formula	case	theory	remark	ground-state Bader charge of W [e]	atoms-in-molecules (AIM) charge on W with the core vacancy present and its charge counted [e]
W(110) with half a monolayer of O adsorbed at three-fold hollows in a (2×1) pattern	surface W atom (bonded to 2 O and 10 W, and to F of the adsorbate; 1.2 Å below the adsorbate-free surface's top heavy atom) beside reacted MoF6 (split into F5Mo (on O and W) and F (on W)), coverage 0.88 per nm²	r2SCAN on r2SCAN+rVV10 geometries	other products may be lower	0.71	0.18